First-principles data

compound; symmetry; theory; remark; energy of formation [eV per atom]
GeTiO4; Cmmm; DFT (PBE); -; -2.32
MoIn4; Immm; RPBE; doubtful: it includes the strain energy of another functional's geometry; 0.52
SnTiSr2O6; Fm-3m; RPBE; doubtful: it includes the strain energy of another functional's geometry; -2.50
AlInGa2O6; P-3m1; vdW-DF; -; -2.04
InPdLa; P-62m; PET-MAD-S 1.6 (machine-learned potential); -; -0.89
Co3FeSi4; R3; DFT (PBEsol); -; -0.70
AlSc3N4; Cmmm; DFT (PBEsol); -; -1.83
Pt4TaS10; C2/m; PBE+D3(BJ); -; -0.54
AlYN2; P3m1; SevenNet-0 (machine-learned potential); -; -1.24
RuPbO3S; Amm2; SevenNet-l3i5 (machine-learned potential); -; -0.63
Mg2GeSnO6; Cc; DFT (PBE); -; -2.00
Ni4GeSi3; P2_1; SevenNet-l3i5 (machine-learned potential); -; -0.37
HgCd2MgTe4; Pm; PBE+D3(BJ); doubtful: it includes the strain energy of another functional's geometry; -0.36
TiMoN; P3m1; WC; doubtful: it includes the strain energy of another functional's geometry; -0.96
IrHf2TaO8; Cmm2; DFT (LDA); -; -3.04
Ti2HfPb3O9; Pmm2; DFT (PBEsol); -; -2.47
Ca2OS; P-4m2; rev-vdW-DF2; -; -2.15
ScInN2; R-3m; PET-OMAD-S (machine-learned potential); -; -0.94
Ti3N2O3; Cmc2_1; DFT (PBEsol); -; -2.42
Al4NiRhRu2; R-3m; DFT (LDA); -; -0.83
As2Sb2SeTe5; Pm; PBE+D3(BJ); -; -0.07
ScBiO3; R32; SevenNet-l3i5 (machine-learned potential); -; -2.29
VWS4; Cmmm; DFT (PBE); -; -0.58
NiCo2Pt; P4/mmm; DFT (PBE); -; -0.07